First-principles data

Formula	System	Theory	Remark	(+3/+2) charge transition level above the VBM of monoclinic HfO<sub>2</sub> [eV]	(+2/+1) charge transition level above the VBM of monoclinic HfO<sub>2</sub> [eV]
V_O–H pair near the monoclinic HfO<sub>2</sub>(001)/amorphous SiO<sub>2</sub> heterointerface	2.0 Å into the a-SiO<sub>2</sub> from interface 1	HSE06	one site in one model; a metastable level; the passivant doesn't stay bonded at the defect; includes a wider rearrangement of the stack; this method missed its lab check	4.92	0.58